Calculated properties

Formula  Case  Theory  Be–As distance to the 4 nearest As neighbors [angstrom]  Be–As stretching force constant for the 4 nearest As neighbors [eV/Å²]
zinc-blende indium monoarsenide  Be replacing In, charge -1  HSE06 hybrid DFT  2.35  2.8